Simulation summary

formula  symmetry  theory  calculated E$_{gap}$ [eV]
RbTlCl2  Fd-3m  r²SCAN  4.41